Simulation summary

1. β-Si3N4(10-10) (NH2: 4.5 nm⁻², NH: 4.5 nm⁻²), gain peak (mostly the N-H stretch of NH bonded to two Si; the lower in wavenumber of 2 such) in the infrared difference spectrum (after less before, reacting groups only, field normal to the surface, 20 cm-1 line width) of the step N-H* + Hf(NMe2)4 → N-Hf(NMe2)3* + HNMe2, 1.3 nm² cell: r2SCAN+rVV10 (remark: such values missed their lab check in r2SCAN+rVV10; the product may have lower forms) ω_harm 3538 cm-1
2. W adatom on a free-standing 1T-TiS2 monolayer containing a single top-layer S vacancy: HSE06+rVV10 on r2SCAN+rVV10 geometries (remark: the same calculation in r2SCAN+rVV10 missed its lab check; a lower path may be missing) transition-state energy relative to the isolated atom, for passage through the sheet -4.03 eV, energy at the top of the pass-through path measured from the adatom state on the pristine monolayer 1.25 eV
3. amorphous InGaZnO4 surface with OH at an areal density of 6.9 nm⁻², surface O atom (bonded to H and Ga, and to Ti of the adsorbate; 1.2 Å below the adsorbate-free surface's top heavy atom) beside the adsorbed product of the step O-TiCl3* + H2O → O-TiCl2(OH)* + HCl (earlier: TiCl4 binds at O-H and loses Cl as HCl), coverage 0.86 per nm²: HSE06 ΔSCF on r2SCAN+rVV10 geometries (remark: its lab check passed, but had no case like this; one small patch, and a learned potential made the glass; the surface is metastable, as it has a lower form; the product may have lower forms) O 1s BE (vs. E_vac of the adsorbate-free surface, one-point calibration to experiment) 536.67 eV, binding energy offset of the oxygen 1s photoemission peak from the substrate's own peak 2.14 eV
4. gaseous Mo(GeH2Cl)Cl4: ωB97M-V//ωB97X-D3(BJ) ground-state spin multiplicity 2
5. As vacancy–F complex in the interface region of Al2O3 on the In-terminated (001) surface of InAs, 2.0 Å into the InAs from interface 1, the upper cation-terminated (001) face of InAs against Al2O3: HISS (remark: one site in one model; includes a wider rearrangement of the stack; the defect moves or rebonds away from this site; not checked against measurements) binding energy with respect to atomic F (positive = exothermic binding), q = 0 → 0 4.14 eV
6. additional rhodium atom in the amorphous AlN matrix, mean over cells' lowest sites: PBEsol on r2SCAN geometries (remark: not checked against measurements; a learned potential made the glass) transition level ε(+/0) measured from the VBM 0.96 eV, transition level ε(0/−) measured from the VBM 1.07 eV
7. rutile GeO2 (P42/mnm), Zn on Ge's site, net spin 1 μB at charge -1 and 0 μB at charge -2: DD-r2SCAN (remark: such values missed their lab check) Franck–Condon shift dFC in charge state -1, from the geometry of charge state -2 0.73 eV, S (q = -1, from the q = -2 geometry) 10, effective mode energy in charge state -1, one-dimensional -1/-2 configuration coordinate 60 meV, Franck–Condon shift dFC in charge state -2, from the geometry of charge state -1 0.79 eV, S (q = -2, from the q = -1 geometry) 11, effective mode energy in charge state -2, one-dimensional -1/-2 configuration coordinate 65 meV
8. initially bare CoSi2(111), ending in a Si-Co-Si trilayer, after adsorbing 8.2 S per nm², reaction H2S(g) → S(surface) + H2(g), 1.10 nm² cell: rev-vdW-DF2//r2SCAN+rVV10 (remark: not checked against measurements; a rebuilt layer, which a real surface needn't reach) mean differential reaction energy over the range from zero to this coverage -1.21 eV
9. amorphous multicomponent oxide with In, Ga and Zn cations in a mole ratio of 1:2:1, O atom (bonded to 2 In, 1 Ga and 1 Zn; to 2 In and 1 Zn without the defect; 3.88 Å from the defect) at an O vacancy holding two H (charge +2; as one H on metal and a hydroxyl; the missing O was bonded to 1 In, 1 Ga and 1 Zn; nearest metals Zn at 1.9 Å, Ga at 2.1 Å, In at 2.9 Å, Ga at 3.3 Å and Ga at 3.3 Å): HSE06 on r2SCAN geometries (remark: such values missed their lab check; a learned potential made the glass) nuclear quadrupole coupling constant C_Q of ¹⁷O -2.12 MHz
10. Si2N2O (Cmc21), B on Si's site next to C on N's site, charge -1, spin 1/2, about C1 symmetry, nucleus: Si with 1 O at 1.64 Å, 2 N at 1.73 to 1.74 Å and 1 C at 1.81 Å, 1.81 Å from the atom with the most spin: DD-PBE0 on HSE06 geometries Voronoi spin population of the atom 0.025 electrons
11. reactant complex of the gas-phase ligand exchange Ir(Me-amd)(CO)2 + SiH2Cl2 → IrCl(CO)2 + SiH2ClN(C(CH3)(NCH3))(CH3), singlet; Me-amd: N,N'-dimethylacetamidinate: r2SCAN-D4//ωB97X-D3(BJ) (remark: not checked against measurements) enthalpy relative to the separated reactants at 298 K -21.6 kJ mol⁻¹
12. reaction Ru(tmm)(CO)3* → Ru(CO)3* + tmm* on Ru(10-15) precovered with 8.9 CO per nm², 1.69 nm² cell, tmm: trimethylenemethane: rev-vdW-DF2 (remark: this method missed its lab check on clean surfaces' barriers; the saddle has no imaginary mode on a rigid slab; the clean surface's value is doubtful) ETS(covered) − ETS(clean), both relative to the gas phase 2.54 eV
13. shorted MFM stack of CoAl(110)/o-ZrO2(001) (Pca21)/CoAl(110), 8 cation planes thick, CsCl-type CoAl strained to fit the film, abrupt single-domain model, polarization counted from cubic fluorite, polarized from bottom to top, with one O moved from the film's outermost layer into the electrode at the top interface, one per 80 Å², neutral cell: spin-polarized r2SCAN+rVV10 on geometries relaxed without spin (remark: the same calculation in r2SCAN+rVV10 missed its lab check; the electrode is strained by up to 6.5%) total-energy change for uptake of that oxygen atom by the electrode 2.65 eV
14. amorphous multicomponent oxide with In, Ga and Zn cations in a mole ratio of 1:4:1, O atom (of a hydroxyl; neighbours Ga at 1.94 Å (which has 5 O), Ga at 1.95 Å (5 O); H at 0.969 Å; 0.97 Å from the defect) at interstitial H (charge +1; as a hydroxyl; nearest metals Ga at 2.5 Å, Ga at 2.6 Å, Ga at 2.6 Å, Ga at 3.1 Å and Ga at 3.2 Å), 1 eV broadening, energy scale calibrated to ZnO's measured peak: r2SCAN with half a core hole (remark: such values missed their lab check; a learned potential made the glass) X-ray absorption onset E_onset at the O K edge (0.25 Mb criterion) 533.74 eV, normalized first moment of the O K-edge XAS spectrum over 528–548 eV 540.77 eV, O K-edge NEXAFS peak position (1st of 3) 537.2 eV, energy of the 2nd of 3 maxima in the oxygen K-edge X-ray absorption spectrum 542.1 eV, O K-edge photoabsorption peak location (no. 3 of 3) 543.9 eV
15. amorphous SiO2 with 4.1 F atoms/nm², Hf atom (bonded to 4 F, and to 2 O of the surface) of intact adsorbed HfF4, coverage 0.69 per nm²: r2SCAN+rVV10 (remark: one small patch, and a learned potential made the glass; the surface is metastable, as it has a lower form) smallest bonded Hf–F distance 1.89 Å, largest bonded Hf–F distance 1.93 Å, shortest Hf(adsorbate)–O(surface) bond length 2.53 Å, d_max(Hf–O) to the surface 2.59 Å, Δz above the uppermost heavy atom of the adsorbate-free surface -0.1 Å
16. OH/H-terminated Ge(100)-(2×1) (one of each per dimer, all OH on the same side of the dimer row), C atom (in C4H10AlO; bonded to H, O and 2 C) of the adsorbed product of the step O-H* + AlMe2(OiPr) → O-AlMe(OiPr)* + CH4, coverage 0.78 per nm²: r2SCAN ΔSCF on r2SCAN+rVV10 geometries (remark: its lab check passed, but had no case like this; the product may have lower forms) C 1s BE (vs. E_vac of the adsorbate-free surface, one-point calibration to experiment) 290.61 eV